Computed values

WVS4 in Cmm2; DFT-LDA (remark: doubtful: it includes the strain energy of another functional's geometry); energy of formation -1.0 eV/atom